Simulation summary

crystal & symmetry & system & method & E$_{vac}$ − E$_{VBM}$ [eV] \\
\hline
Sn$_2$GeSi (001) & P2$_1$/m & hydrogen-terminated film, 14.0 Å thick & HSE06 & 4.78 \\
YAgS$_2$ (001) & P-42$_1$m & thickness t = 12.2 Å & HSE06 & 5.90 \\